Relaxed structures from a DFT study of interstitial H near the interface of HfO2 on In-terminated InAs(001)

They can include metastable forms and reference structures, such as a clean host or a free molecule. Learned potentials proposed many of the starting structures, and made any amorphous part.

A periodic cell (As40H3Hf42In48O95, charge -1), relaxed in r2SCAN:
228
Lattice="12.2171 0 0 0 12.2171 0 -0.5656 0.4822 28.2393" pbc="T T T"
O 0.887 0.733 0.051
In 5.895 3.244 0.221
In 12.041 2.752 0.258
In 8.61 6.877 0.41
In 9.285 11.892 0.449
In 2.857 0.088 0.75
In 2.769 6.502 0.753
As 10.669 7.942 1.6
As 1.216 4.616 1.711
As 7.38 4.877 1.705
As 10.37 1.598 1.848
As 7.357 10.767 1.782
As 4.57 1.651 1.931
As 4.538 8.009 1.857
As 1.304 10.654 2.028
In 11.907 6.204 3.207
In 9.027 9.259 3.245
In 2.896 3.216 3.252
In 8.854 3.269 3.275
In 5.978 0.079 3.443
In 11.999 0.1 3.362
In 5.902 6.308 3.364
In 2.901 9.241 3.509
As 1.36 1.67 4.79
As 4.353 4.75 4.836
As 10.453 4.696 4.816
As 1.281 7.637 4.833
As 7.499 7.787 4.843
As 7.462 1.687 4.892
As 10.448 10.805 4.864
As 4.43 10.81 4.968
In 12.034 3.165 6.327
In 12.014 9.244 6.335
In 8.968 0.12 6.418
In 2.844 0.153 6.381
In 5.87 3.199 6.368
In 2.809 6.193 6.42
In 8.957 6.222 6.378
In 5.977 9.267 6.437
As 1.354 10.763 7.85
As 10.549 1.624 7.885
As 4.343 1.685 7.91
As 1.285 4.673 7.939
As 7.401 4.72 7.889
As 4.39 7.726 7.887
As 10.501 7.73 7.889
As 7.49 10.786 7.973
In 8.987 3.182 9.333
In 2.878 9.252 9.424
In -0.171 12.251 9.404
In 5.875 12.333 9.389
In 2.812 3.169 9.488
In 5.876 6.222 9.464
In 12.014 6.251 9.469
In 9.024 9.214 9.499
As 7.465 1.647 10.803
As 10.398 4.75 10.931
As 4.434 10.749 10.938
As 1.282 1.59 10.95
As 4.301 4.765 11.003
As 7.419 7.718 11.011
As 1.331 7.78 10.99
As 10.663 10.646 10.991
In 8.984 12.227 12.217
In 5.987 3.231 12.307
In 11.842 3.113 12.384
In 2.824 12.211 12.424
In 8.879 6.179 12.596
In 2.8 6.327 12.62
In 5.972 9.294 12.585
In 0.008 9.262 12.778
As 4.517 1.582 13.664
As 10.306 1.504 13.858
As 7.762 10.697 13.933
As 1.252 4.578 13.964
As 7.334 4.594 14.132
As 10.549 7.543 14.145
As 4.337 7.893 14.171
As 1.513 10.915 14.298
In 0.596 1.306 14.899
In 6.087 12.312 15.104
In 3.124 3.134 15.198
H 10.817 11.43 15.435
In 8.589 2.654 15.459
In 11.543 5.478 15.505
In 5.629 6.048 15.474
In 9.313 9.156 15.765
In 3.288 9.689 15.903
O 10.949 10.609 15.93
O 3.92 4.881 16.065
O 10.029 4.167 16.156
O 5.216 10.796 16.236
O 6.712 1.653 16.463
O 2.758 1.735 16.677
O -0.026 2.323 16.804
H 8.093 9.302 16.97
O 9.486 1.706 17.213
O 1.541 9.274 17.329
O 5.62 6.342 17.646
O 8.43 6.582 17.65
O 10.854 8.412 17.562
O 11.784 5.405 17.702
Hf -0.248 10.182 17.723
Hf 10.707 3.272 17.841
O 4.121 9.074 17.81
Hf 1.453 1.764 18.069
Hf 3.867 5.309 18.058
Hf 5.683 10.387 18.183
Hf 5.842 1.827 18.264
O 4.71 3.386 18.317
O 0.746 12.004 18.279
Hf 10.242 6.748 18.495
O 7.53 11.418 18.549
O 4.896 12.305 18.5
O 2.278 3.936 18.573
O 10.121 10.937 18.592
O 2.296 6.561 18.694
Hf 9.083 0.535 18.805
Hf 7.071 6.828 18.996
O 6.894 8.903 19.044
Hf 2.564 8.704 19.067
O 9.745 4.649 19.187
O 7.552 2.064 19.266
O 0.099 3.14 19.278
Hf 0.762 5.187 19.454
O 2.587 1.326 19.722
O 10.019 2.16 19.673
O 0.413 9.668 19.658
Hf 8.646 9.989 19.72
O 2.872 10.625 19.743
O 9.025 7.804 19.867
O 4.356 5.153 20.049
O 11.756 6.903 19.965
O 7.22 5.103 20.084
Hf 3.49 3.26 20.241
O 4.334 7.936 20.181
Hf 8.464 3.536 20.332
O 5.31 10.482 20.253
O 5.048 1.917 20.432
Hf 1.208 11.541 20.408
Hf 4.224 12.156 20.464
O 11.719 12.564 20.585
O 9.002 11.87 20.753
O 2.135 4.938 21.004
Hf 11.524 2.42 21.13
O 1.828 7.903 21.098
O 10.218 9.565 21.241
Hf -0.075 8.453 21.258
O -0.296 4.591 21.42
Hf 3.45 6.547 21.41
O 6.875 7.329 21.483
Hf 5.61 8.93 21.487
O 7.671 9.794 21.695
O 2.635 12.188 21.843
O 1.211 2.557 21.861
O 5.803 12.37 21.902
O 6.965 3.315 22.033
O 9.715 3.269 22.012
Hf 8.868 7.982 22.011
O 8.869 5.878 22.052
Hf 10.566 11.542 22.09
O 0.396 10.482 22.164
O 3.729 2.946 22.284
Hf 6.891 5.334 22.334
O 4.985 5.643 22.512
Hf 5.506 1.987 22.596
O 10.854 7.47 22.645
O 11.182 1.189 22.729
Hf 10.55 5.128 22.825
O 4.213 8.095 22.769
Hf 1.406 4.502 22.899
Hf 7.153 11.428 23.146
Hf 2.315 1.484 23.231
O 5.588 10.129 23.231
O 2.721 5.921 23.324
O 9.032 12.281 23.428
O 0.077 5.673 23.859
Hf 9.838 1.97 23.998
O 8.603 8.082 23.976
O 10.839 10.64 24.047
O 4.084 1.08 24.097
O 6.694 1.082 24.085
O 11.098 3.539 24.141
O 1.887 3.193 24.331
O 6.845 5.369 24.348
O 1.015 0.446 24.355
Hf 4.521 6.167 24.43
Hf 0.724 10.612 24.37
Hf 4.264 9.281 24.549
O 9.82 5.765 24.69
O 0.386 8.606 24.694
O 2.744 10.605 24.711
Hf 10.593 7.849 24.805
O 8.377 3.049 24.883
O 7.756 10.553 24.956
O 5.759 7.838 25.056
O 3.193 7.678 25.259
O 4.128 4.564 25.427
O 10.636 0.97 25.542
Hf 11.575 4.832 25.733
Hf 7.472 8.605 25.718
Hf 9.607 11.223 25.653
Hf 6.999 1.84 25.943
Hf 8.245 4.891 25.888
O 9.709 9.152 26.044
O 5.054 10.458 26.047
Hf 3.913 12.271 25.994
Hf 1.352 7.385 26.096
O 1.366 5.354 26.201
Hf 0.343 1.013 26.303
Hf 2.533 3.685 26.301
O 11.524 6.846 26.26
O 0.22 11.119 26.32
O 2.427 1.46 26.493
O 8.214 0.506 26.641
O 0.259 3.135 26.578
O 8.087 6.776 26.607
O 5.278 1.279 26.697
O 6.9 3.656 26.962
O 10.016 4.357 26.97
H 2.906 6.727 27.396
O 1.026 8.456 27.74
O 6.925 8.911 27.659
O 10.082 11.19 27.666
O 3.493 11.489 27.844
O 3.377 4.08 27.997
In -0.414 10.007 28.164
In 5.169 10.106 28.21

A periodic cell (As40H3Hf42In48O95, charge +1), relaxed in HSE06:
228
Lattice="12.2171 0 0 0 12.2171 0 -0.5656 0.4822 28.2393" pbc="T T T"
O 1.048 0.71 0.073
In 5.887 3.261 0.232
In 0.136 2.659 0.441
In 8.633 6.884 0.384
In 9.336 11.915 0.465
In 2.809 6.546 0.743
In 2.922 0.019 0.876
As 10.684 7.942 1.611
As 7.408 4.886 1.701
As 10.457 1.617 1.847
As 1.331 4.651 1.8
As 7.404 10.791 1.792
As 4.576 8.032 1.868
As 4.61 1.664 1.969
As 1.304 10.632 2.095
In 8.926 3.3 3.249
In 11.943 6.231 3.223
In 2.987 3.234 3.333
In 9.065 9.28 3.251
In 12.025 0.119 3.416
In 5.955 6.332 3.362
In 6.05 0.11 3.458
In 2.955 9.249 3.538
As 1.409 1.693 4.828
As 10.501 4.72 4.826
As 7.545 1.721 4.885
As 4.435 4.792 4.882
As 1.33 7.656 4.854
As 7.541 7.815 4.854
As 10.485 10.813 4.895
As 4.485 10.842 4.972
In -0.124 3.215 6.339
In 12.08 9.277 6.343
In 2.907 0.177 6.39
In 9.027 0.162 6.422
In 5.971 3.233 6.364
In 2.872 6.238 6.436
In 9.016 6.261 6.371
In 6.026 9.303 6.436
As 4.43 1.718 7.893
As 10.601 1.678 7.894
As 7.476 4.764 7.9
As 4.447 7.777 7.911
As 10.562 7.764 7.893
As 1.416 10.796 7.87
As 1.336 4.738 7.959
As 7.538 10.832 7.973
In 9.07 3.253 9.34
In 2.921 3.238 9.429
In 2.945 9.308 9.442
In -0.114 12.307 9.38
In 5.925 12.365 9.388
In -0.147 6.318 9.491
In 5.952 6.269 9.45
In 9.073 9.254 9.464
As 7.512 1.72 10.789
As 1.395 1.652 10.878
As 4.377 4.816 10.993
As 10.479 4.801 10.962
As 1.408 7.839 11.031
As 7.486 7.767 11.005
As 10.705 10.705 10.953
As 4.483 10.812 10.973
In 8.97 12.239 12.134
In -0.129 3.239 12.304
In 6.031 3.268 12.301
In 2.911 12.36 12.4
In 2.888 6.349 12.614
In 8.985 6.29 12.592
In 6.027 9.323 12.564
In 0.038 9.358 12.724
As 10.481 1.589 13.574
As 4.569 1.675 13.732
As 7.803 10.761 13.898
As 1.354 4.624 13.976
As 7.335 4.733 14.092
As 10.644 7.688 14.14
As 4.379 7.945 14.17
As 1.586 11.015 14.223
In 8.977 2.983 15.102
In 6.022 12.218 15.057
In -0.283 0.37 15.311
In 3.152 3.196 15.259
In 11.744 5.697 15.508
In 5.583 6.091 15.57
In 9.464 9.401 15.729
In 3.242 9.664 15.949
O 10.312 4.251 16.022
O 11.101 10.781 16.01
O 3.845 4.989 16.069
O 5.14 10.774 16.224
O 2.494 1.743 16.509
O 6.641 1.368 16.61
H 7.612 1.51 16.716
O -0.332 1.858 16.874
H 8.176 9.335 16.866
O 9.168 1.923 17.097
O 1.561 9.219 17.318
O 10.859 8.372 17.538
O 11.799 5.452 17.683
O 5.59 6.312 17.706
O 8.409 6.567 17.652
Hf -0.26 10.118 17.726
Hf 10.649 3.295 17.788
O 4.109 9.069 17.838
Hf 1.357 1.709 18.02
O 4.776 3.346 17.995
Hf 3.886 5.176 18.134
Hf 5.657 10.38 18.188
O 0.768 11.911 18.267
Hf 5.737 1.8 18.459
Hf 10.211 6.756 18.491
O 10.081 10.931 18.548
O 7.502 11.431 18.54
O 4.803 12.254 18.545
O 2.256 3.838 18.608
O 2.293 6.495 18.737
Hf 9.062 0.521 18.781
Hf 7.066 6.841 19.007
O 6.911 8.915 18.969
O 9.711 4.621 19.106
Hf 2.561 8.654 19.095
O 0.037 3.149 19.161
O 7.51 2.022 19.331
Hf 0.736 5.223 19.425
O 10.004 2.149 19.598
O 2.463 1.199 19.672
O 0.416 9.627 19.667
Hf 8.622 9.995 19.711
O 2.862 10.536 19.847
O 9.013 7.815 19.854
O 11.726 6.876 19.977
O 4.263 4.909 20.105
O 7.204 5.095 20.07
O 4.343 7.856 20.181
Hf 8.434 3.528 20.312
O 5.309 10.436 20.259
O 4.859 1.928 20.422
Hf 3.151 3.143 20.446
Hf 1.191 11.536 20.372
Hf 4.178 12.076 20.507
O 11.706 12.566 20.56
O 9.01 11.892 20.674
O 2.041 4.969 21.027
Hf 11.503 2.415 21.074
O 1.812 7.876 21.097
O 10.193 9.58 21.232
Hf -0.081 8.458 21.274
O -0.332 4.526 21.43
Hf 3.426 6.494 21.404
O 6.867 7.328 21.449
Hf 5.583 8.902 21.515
O 1.317 2.573 21.715
O 7.648 9.799 21.685
O 2.592 12.209 21.85
O 5.791 12.392 21.868
O 6.925 3.303 22.006
O 9.689 3.253 21.958
O 8.839 5.875 22.033
Hf 8.85 7.988 22.008
Hf 10.557 11.551 22.075
O 0.362 10.472 22.159
Hf 6.864 5.322 22.315
O 3.707 2.953 22.412
O 4.966 5.661 22.488
Hf 5.481 1.978 22.617
O 10.82 7.477 22.637
O 11.195 1.23 22.694
Hf 10.508 5.122 22.823
O 4.18 8.08 22.775
Hf 1.347 4.532 22.934
O 5.55 10.13 23.228
Hf 7.122 11.428 23.166
Hf 2.29 1.47 23.274
O 2.696 5.907 23.313
O 9.001 12.312 23.329
O 0.018 5.687 23.864
Hf 9.82 1.958 23.985
O 8.569 8.096 23.962
O 10.814 10.684 24.044
O 4.053 1.022 24.078
O 6.657 1.071 24.087
O 11.037 3.551 24.141
O 1.756 3.172 24.321
O 6.77 5.37 24.318
O 0.963 0.425 24.355
Hf 4.517 6.167 24.417
Hf 0.687 10.599 24.382
Hf 4.225 9.267 24.56
O 9.77 5.776 24.661
O 0.338 8.595 24.703
O 2.709 10.595 24.727
Hf 10.553 7.825 24.804
O 8.342 3.029 24.865
O 7.751 10.579 24.954
O 5.728 7.844 25.054
O 3.159 7.659 25.259
O 4.076 4.559 25.391
O 10.626 0.953 25.518
Hf 7.448 8.615 25.713
Hf 9.61 11.217 25.69
Hf 11.483 4.813 25.771
Hf 8.201 4.887 25.884
Hf 6.996 1.822 25.958
O 9.673 9.148 26.032
Hf 3.888 12.254 26.008
Hf 1.312 7.357 26.093
O 5.021 10.43 26.062
O 1.31 5.328 26.207
Hf 0.348 1.008 26.3
Hf 2.516 3.687 26.28
O 11.485 6.832 26.263
O 0.205 11.119 26.335
O 2.411 1.475 26.38
O 0.18 3.117 26.638
O 8.04 6.786 26.59
O 8.228 0.501 26.667
O 5.273 1.242 26.674
O 9.894 4.418 26.918
O 6.853 3.634 26.954
H 2.896 6.688 27.386
O 1.012 8.435 27.744
O 6.935 8.924 27.663
O 10.109 11.182 27.692
O 3.508 11.506 27.874
O 3.375 4.023 27.974
In -0.382 10.011 28.197
In 5.204 10.124 28.219

A periodic cell (As40H3Hf42In48O95, charge +1), relaxed in HSE06:
228
Lattice="12.2171 0 0 0 12.2171 0 -0.5656 0.4822 28.2393" pbc="T T T"
O 0.95 0.747 0.048
In 5.913 3.289 0.241
In 12.113 2.748 0.286
In 8.615 6.882 0.415
In 9.308 11.892 0.46
In 2.876 0.078 0.807
In 2.747 6.542 0.775
As 10.652 7.961 1.63
As 1.225 4.638 1.745
As 7.385 4.904 1.734
As 10.391 1.617 1.841
As 7.361 10.791 1.791
As 4.569 1.688 1.941
As 4.525 8.037 1.873
As 1.292 10.683 2.072
In 11.894 6.226 3.221
In 2.899 3.235 3.284
In 8.87 3.283 3.277
In 9.008 9.28 3.264
In 5.974 0.114 3.442
In 11.987 0.14 3.395
In 5.892 6.34 3.375
In 2.898 9.267 3.533
As 1.348 1.709 4.827
As 10.44 4.728 4.833
As 1.265 7.671 4.844
As 7.456 1.719 4.894
As 4.344 4.789 4.854
As 7.471 7.824 4.868
As 10.429 10.836 4.873
As 4.42 10.853 4.978
In 12.021 3.217 6.346
In 11.998 9.283 6.331
In 2.831 0.182 6.397
In 8.948 0.151 6.416
In 5.869 3.239 6.362
In 2.798 6.239 6.422
In 8.937 6.257 6.38
In 5.947 9.311 6.452
As 4.333 1.733 7.91
As 10.519 1.669 7.882
As 7.379 4.767 7.9
As 4.351 7.779 7.913
As 10.476 7.78 7.892
As 1.325 10.794 7.866
As 1.258 4.753 7.96
As 7.465 10.832 7.987
In 8.967 3.228 9.322
In 5.846 0.163 9.388
In 2.827 9.29 9.449
In 12.004 12.293 9.379
In 2.811 3.243 9.456
In 5.86 6.282 9.458
In 11.979 6.327 9.485
In 8.981 9.237 9.492
As 7.432 1.716 10.803
As 1.255 1.654 10.89
As 10.384 4.792 10.922
As 4.384 10.804 10.932
As 4.276 4.833 11.003
As 7.38 7.769 11.036
As 10.588 10.725 10.98
As 1.266 7.853 11.081
In 8.84 12.218 12.214
In 11.899 3.199 12.324
In 5.948 3.287 12.292
In 2.825 12.357 12.344
In 8.852 6.199 12.565
In 2.764 6.346 12.626
In 5.96 9.413 12.574
In -0.1 9.419 12.772
As 4.495 1.645 13.668
As 10.217 1.679 13.683
As 1.259 4.544 13.975
As 7.75 10.707 13.988
As 7.311 4.641 14.125
As 4.29 7.966 14.138
As 10.537 7.524 14.154
As 1.528 11.056 14.23
In 6.04 12.315 15.062
In -0.222 0.61 15.196
In 3.113 3.158 15.213
In 5.562 6.084 15.429
In 8.549 2.688 15.479
In 11.556 5.45 15.476
In 3.261 9.71 15.93
O 10.066 4.127 16.137
O 3.919 4.901 16.06
In 9.19 8.422 16.141
O 11.103 11.048 16.069
O 5.137 10.833 16.224
H 10.167 11.217 16.216
O 6.717 1.667 16.419
O 2.736 1.727 16.606
O -0.084 2.071 16.759
H 8.11 9.576 16.785
O 9.479 1.672 17.175
O 1.566 9.28 17.308
O 8.517 6.761 17.514
O 10.883 8.352 17.546
O 5.685 6.332 17.612
O 11.82 5.366 17.684
Hf 10.732 3.218 17.814
O 4.138 9.062 17.805
Hf -0.215 10.157 17.778
Hf 1.488 1.716 18.032
Hf 3.92 5.304 18.062
Hf 5.861 1.813 18.24
Hf 5.682 10.391 18.162
O 4.74 3.375 18.296
O 0.799 11.957 18.296
O 2.319 3.921 18.55
O 7.537 11.421 18.532
O 4.913 12.297 18.492
Hf 10.321 6.658 18.574
O 10.106 10.889 18.554
O 2.334 6.542 18.684
Hf 9.081 0.524 18.809
Hf 7.122 6.855 18.96
O 6.941 8.905 18.961
O 9.731 4.65 19.095
Hf 2.605 8.687 19.085
O 7.573 2.055 19.237
O 0.13 3.097 19.198
Hf 0.831 5.15 19.429
O 10.033 2.175 19.629
O 2.621 1.311 19.683
O 0.438 9.643 19.667
Hf 8.643 9.988 19.732
O 9.039 7.763 19.843
O 2.894 10.602 19.76
O 4.386 5.135 20.04
O 7.268 5.126 20.018
O 11.799 6.886 19.959
Hf 3.528 3.235 20.223
O 4.347 7.934 20.178
O 5.344 10.463 20.229
Hf 8.46 3.533 20.31
O 5.081 1.896 20.409
Hf 1.238 11.531 20.427
Hf 4.254 12.141 20.461
O 11.739 12.544 20.571
O 9.036 11.86 20.715
O 2.168 4.907 20.983
Hf 11.544 2.398 21.107
O 1.848 7.887 21.084
O 10.225 9.544 21.218
Hf -0.043 8.458 21.296
O -0.279 4.56 21.373
Hf 3.473 6.528 21.409
O 6.886 7.327 21.437
Hf 5.618 8.926 21.504
O 7.678 9.783 21.687
O 2.657 12.19 21.825
O 1.216 2.532 21.852
O 5.81 12.357 21.91
O 6.976 3.324 21.981
O 9.729 3.27 21.961
O 8.885 5.872 22.022
Hf 8.88 7.972 22.007
Hf 10.576 11.528 22.093
O 0.402 10.456 22.157
O 3.747 2.912 22.257
Hf 6.908 5.335 22.329
O 5.003 5.637 22.503
Hf 5.525 1.972 22.595
O 10.867 7.467 22.632
O 11.158 1.185 22.694
Hf 10.562 5.105 22.803
O 4.228 8.076 22.77
Hf 1.42 4.482 22.874
Hf 2.335 1.474 23.239
O 5.588 10.113 23.235
Hf 7.145 11.426 23.2
O 2.73 5.908 23.292
O 9.031 12.262 23.393
O 0.082 5.639 23.82
Hf 9.839 1.948 24.002
O 8.608 8.079 23.959
O 10.847 10.64 24.045
O 4.108 1.071 24.081
O 6.713 1.083 24.086
O 11.084 3.523 24.117
O 1.009 0.435 24.337
O 1.895 3.188 24.309
O 6.871 5.363 24.321
Hf 4.522 6.171 24.418
Hf 0.724 10.61 24.408
Hf 4.264 9.271 24.566
O 9.833 5.758 24.661
O 0.383 8.597 24.692
O 2.747 10.601 24.714
Hf 10.595 7.839 24.799
O 8.382 3.034 24.881
O 7.758 10.549 24.98
O 5.761 7.833 25.055
O 3.189 7.666 25.256
O 4.135 4.564 25.397
O 10.649 0.949 25.526
Hf 11.578 4.82 25.713
Hf 7.482 8.584 25.731
Hf 9.62 11.21 25.677
Hf 8.268 4.88 25.889
Hf 7.014 1.836 25.964
O 9.7 9.137 26.033
Hf 3.913 12.265 26.009
Hf 1.348 7.381 26.108
O 5.034 10.438 26.068
O 1.369 5.35 26.179
O 11.533 6.83 26.237
Hf 0.368 1.023 26.301
Hf 2.554 3.693 26.283
O 0.231 11.125 26.333
O 2.435 1.473 26.428
O 0.257 3.135 26.578
O 8.096 6.765 26.614
O 8.24 0.504 26.654
O 5.297 1.251 26.683
O 10.019 4.364 26.939
O 6.912 3.649 26.971
H 2.879 6.725 27.419
O 6.921 8.899 27.661
O 10.095 11.173 27.681
O 0.997 8.457 27.75
O 3.501 11.518 27.863
O 3.412 4.071 27.968
In -0.397 10.023 28.211
In 5.182 10.115 28.226

A periodic cell (As40H3Hf42In48O95, net moment 1 μB), relaxed in HSE06:
228
Lattice="12.2171 0 0 0 12.2171 0 -0.5656 0.4822 28.2393" pbc="T T T"
O 0.907 0.736 0.056
In 5.894 3.285 0.235
In 12.073 2.755 0.274
In 8.623 6.891 0.411
In 9.309 11.894 0.46
In 2.87 0.109 0.764
In 2.749 6.541 0.779
As 10.667 7.966 1.626
As 1.229 4.633 1.745
As 7.391 4.908 1.721
As 7.372 10.788 1.795
As 10.397 1.612 1.855
As 4.575 1.687 1.94
As 4.54 8.033 1.868
As 1.317 10.695 2.055
In 11.922 6.239 3.218
In 2.922 3.251 3.279
In 8.898 3.312 3.261
In 9.042 9.295 3.263
In 6 0.124 3.436
In 12.023 0.146 3.387
In 5.923 6.353 3.371
In 2.928 9.289 3.516
As 1.383 1.717 4.824
As 10.471 4.744 4.836
As 1.305 7.686 4.831
As 7.507 1.731 4.866
As 4.386 4.797 4.851
As 7.512 7.835 4.864
As 10.473 10.847 4.877
As 4.455 10.861 4.974
In 12.07 3.237 6.34
In 5.955 3.265 6.335
In 12.056 9.299 6.329
In 2.879 0.202 6.392
In 9.001 0.185 6.406
In 2.847 6.266 6.41
In 8.99 6.289 6.389
In 6.004 9.334 6.444
As 4.447 1.735 7.861
As 10.57 1.697 7.887
As 1.32 4.77 7.945
As 7.445 4.787 7.906
As 4.42 7.794 7.898
As 10.533 7.813 7.899
As 1.385 10.81 7.866
As 7.522 10.867 7.974
In 9.051 3.274 9.347
In 5.922 0.185 9.405
In 2.965 3.285 9.372
In 2.925 9.322 9.437
In -0.162 12.31 9.376
In -0.179 6.344 9.478
In 5.926 6.307 9.462
In 9.056 9.308 9.492
As 1.466 1.641 10.752
As 7.468 1.79 10.818
As 10.478 4.814 10.961
As 4.343 4.859 11.004
As 7.471 7.801 11.008
As 1.368 7.866 11.024
As 4.486 10.81 10.957
As 10.646 10.777 11.021
In 0.029 3.283 12.154
In 8.903 12.347 12.223
In 6.02 3.366 12.361
In 2.892 12.35 12.359
In 8.952 6.302 12.601
In 2.84 6.389 12.63
In 6.019 9.347 12.597
In 0.001 9.36 12.743
As 10.725 1.596 13.453
As 4.523 1.685 13.662
As 1.297 4.649 13.996
As 7.742 10.839 13.963
As 7.388 4.739 14.157
As 10.61 7.666 14.163
As 4.342 7.969 14.183
As 1.584 11.014 14.21
H 10.117 2.722 14.254
In 5.955 12.329 15.144
In 3.097 3.164 15.213
In -0.237 0.378 15.349
In 8.259 2.56 15.549
In 11.493 5.501 15.477
In 5.589 6.087 15.515
In 9.431 9.438 15.705
O 10.09 4.057 16.033
In 3.229 9.684 15.956
O 11.084 10.806 16.031
O 3.93 4.873 16.088
O 5.123 10.794 16.248
O 6.49 1.606 16.559
O 2.598 1.736 16.562
O -0.22 1.919 16.811
H 8.187 9.307 16.886
O 9.326 1.698 17.2
O 1.548 9.257 17.317
O 10.86 8.358 17.565
O 11.739 5.374 17.665
O 5.59 6.305 17.674
O 8.403 6.536 17.655
Hf -0.291 10.107 17.743
Hf 10.638 3.212 17.775
O 4.098 9.037 17.829
Hf 1.405 1.712 18.042
Hf 3.843 5.257 18.099
Hf 5.642 10.349 18.205
O 0.759 11.933 18.296
Hf 5.757 1.778 18.392
O 4.612 3.322 18.368
Hf 10.21 6.718 18.484
O 2.222 3.898 18.572
O 10.074 10.887 18.605
O 7.487 11.384 18.556
O 4.833 12.242 18.555
O 2.264 6.517 18.69
Hf 9.034 0.484 18.824
Hf 7.059 6.798 19.007
O 6.888 8.872 18.992
O 9.693 4.567 19.109
Hf 2.544 8.656 19.093
O 0.042 3.089 19.178
O 7.508 2.005 19.32
Hf 0.718 5.154 19.428
O 2.539 1.258 19.684
O 9.987 2.108 19.651
O 0.424 9.61 19.675
Hf 8.607 9.948 19.732
O 2.862 10.552 19.808
O 8.995 7.769 19.864
O 11.717 6.852 19.964
O 4.3 5.088 20.081
O 7.203 5.065 20.089
O 4.304 7.895 20.204
Hf 3.387 3.203 20.278
Hf 8.438 3.494 20.324
O 5.309 10.426 20.275
Hf 1.184 11.503 20.391
O 4.963 1.861 20.482
Hf 4.19 12.079 20.513
O 11.691 12.516 20.585
O 8.973 11.828 20.752
O 2.078 4.919 20.992
Hf 11.495 2.372 21.096
O 1.797 7.848 21.101
O 10.187 9.525 21.244
Hf -0.098 8.415 21.266
O -0.336 4.522 21.393
Hf 3.418 6.501 21.426
O 6.854 7.293 21.472
Hf 5.582 8.882 21.524
O 7.642 9.748 21.707
O 1.212 2.525 21.804
O 2.587 12.167 21.845
O 5.77 12.332 21.93
O 9.687 3.232 21.989
O 6.922 3.28 22.038
Hf 8.844 7.946 22.017
O 8.844 5.845 22.051
Hf 10.544 11.503 22.094
O 0.357 10.438 22.169
O 3.688 2.931 22.314
Hf 6.868 5.293 22.338
O 4.971 5.631 22.524
Hf 5.464 1.952 22.621
O 11.15 1.17 22.707
O 10.826 7.441 22.652
Hf 10.524 5.088 22.817
O 4.18 8.058 22.796
Hf 1.376 4.465 22.886
Hf 2.279 1.46 23.234
Hf 7.124 11.399 23.176
O 2.694 5.875 23.316
O 5.563 10.088 23.253
O 9.007 12.247 23.422
O 0.047 5.629 23.832
Hf 9.813 1.934 23.996
O 8.58 8.058 23.979
O 4.046 1.049 24.091
O 6.671 1.055 24.099
O 11.055 3.511 24.134
O 10.818 10.623 24.062
O 1.821 3.158 24.326
O 0.985 0.417 24.361
O 6.838 5.337 24.35
Hf 4.491 6.148 24.433
Hf 0.697 10.589 24.384
Hf 4.235 9.248 24.576
O 9.802 5.738 24.685
O 0.355 8.584 24.714
O 2.719 10.578 24.724
Hf 10.565 7.824 24.808
O 8.362 3.014 24.902
O 7.731 10.531 24.977
O 5.73 7.81 25.075
O 3.16 7.643 25.275
O 4.101 4.531 25.403
O 10.618 0.938 25.535
Hf 11.553 4.806 25.723
Hf 7.456 8.573 25.727
Hf 9.587 11.195 25.672
Hf 8.234 4.867 25.892
Hf 6.986 1.813 25.963
O 9.672 9.124 26.045
Hf 3.883 12.243 26.006
Hf 1.319 7.368 26.119
O 5.011 10.424 26.075
O 1.345 5.337 26.191
Hf 0.328 0.999 26.307
Hf 2.52 3.67 26.29
O 11.506 6.816 26.252
O 0.217 11.107 26.337
O 2.407 1.448 26.476
O 0.236 3.122 26.588
O 8.071 6.752 26.625
O 8.208 0.485 26.667
O 5.263 1.237 26.679
O 6.883 3.63 26.979
O 10.005 4.347 26.966
H 2.869 6.705 27.427
O 6.918 8.9 27.669
O 10.084 11.169 27.682
O 0.987 8.444 27.766
O 3.496 11.503 27.875
O 3.385 4.053 27.975
In -0.396 10.031 28.201
In 5.18 10.115 28.225
